Computed values

| crystal | space group | method | result |
|---|---|---|---|
| FeNiGe | P63/mmc | r2SCAN | mean Bader basin volume (Fe) 10.7 Å³; mean Bader basin volume (Ni) 11.6 Å³; mean Bader basin volume (Ge) 14.0 Å³ |
| RbSrAcCl6 | P-31c, #163 | r²SCAN+rVV10 | mean Bader basin volume (Rb) 29.1 Å³; mean Bader basin volume (Sr) 19.0 Å³; mean Bader basin volume (Ac) 24.9 Å³; mean Bader basin volume (Cl) 39.2 Å³ |
| Li3Ce2AgS6 | C2/m, #12 | r2SCAN | mean Bader basin volume (Li) 3.9 Å³; mean Bader basin volume (Ag) 18.4 Å³; mean Bader basin volume (Ce) 18.2 Å³; mean Bader basin volume (S) 29.5 Å³ |
| Au4Zn2Sn3 | C2/m, #12 | r2SCAN | mean Bader basin volume (Au) 23.0 Å³; mean Bader basin volume (Zn) 14.0 Å³; mean Bader basin volume (Sn) 22.8 Å³ |
| V3CrIr4 | Cmmm, #65 | r2SCAN | mean Bader basin volume (V) 8.9 Å³; mean Bader basin volume (Cr) 9.8 Å³; mean Bader basin volume (Ir) 18.2 Å³ |
| Ce6Pt11In14 | C2/m | r2SCAN | mean Bader basin volume (Ce) 21.1 Å³; mean Bader basin volume (Pt) 25.0 Å³; mean Bader basin volume (In) 19.4 Å³ |
| NaMnBr2Cl | Cmcm, #63 | r²SCAN+U+rVV10 | mean Bader basin volume (Na) 9.8 Å³; mean Bader basin volume (Mn) 12.0 Å³; mean Bader basin volume (Br) 34.4 Å³; mean Bader basin volume (Cl) 29.3 Å³ |
| LaNiAgSn2 | P4/nmm, #129 | r2SCAN | mean Bader basin volume (La) 23.3 Å³; mean Bader basin volume (Ni) 16.9 Å³; mean Bader basin volume (Ag) 22.0 Å³; mean Bader basin volume (Sn) 24.2 Å³ |
| CaNi2Sb | R-3m, #166 | r2SCAN | mean Bader basin volume (Ca) 14.8 Å³; mean Bader basin volume (Ni) 17.5 Å³; mean Bader basin volume (Sb) 28.0 Å³ |
| La6ScIn5 | P2/m, #10 | r2SCAN | mean Bader basin volume (La) 27.2 Å³; mean Bader basin volume (Sc) 22.0 Å³; mean Bader basin volume (In) 36.3 Å³ |
| CsCeZn2Br8 | R-3, #148 | r²SCAN+U | mean Bader basin volume (Cs) 42.1 Å³; mean Bader basin volume (Ce) 21.3 Å³; mean Bader basin volume (Zn) 13.9 Å³; mean Bader basin volume (Br) 40.3 Å³ |
| Cu6ZnGe | P-6m2 | r2SCAN | mean Bader basin volume (Cu) 11.7 Å³; mean Bader basin volume (Zn) 11.9 Å³; mean Bader basin volume (Ge) 14.6 Å³ |